Calculated properties

1. hafnium/indium arsenide (001) interface: r2SCAN with HSE06 band edges (remark: this method failed a lab check: a barrier's change between two contacts on one III–V crystal; this method failed a lab check: a barrier's change between two nitrides or other such compounds on Si or Ge) electron barrier -0.45 eV, hole barrier 0.70 eV
2. diplatinum silicide/silicon(110) interface, with interfacial Y: DFT-r2SCAN interface energy -0.10 J/m²